Computed values

DD-PBE0 on HSE06 geometries run on 3C-SiC (F-43m), vanadium (V, which isn't a vacancy) on Si's site, 3C polytype, charge -1, spin 1, about Td symmetry, nucleus: Si with 4 C at 1.85 to 1.90 Å, 3.09 Å from the atom with the most spin, mean of 12 alike finished: Voronoi atomic spin population ρ = 0.010 electrons
PBEsol on HSE06 geometries run on monoclinic HfO2 (P21/c), Nb on Hf's site next to Y on Hf's site, charge +1, spin 1/2, about C1 symmetry, nucleus: Nb with 7 O at 1.88 to 2.24 Å, part of the defect, 3.71 Å from the atom with the most spin finished: Voronoi atomic spin population ρ = -0.003 electrons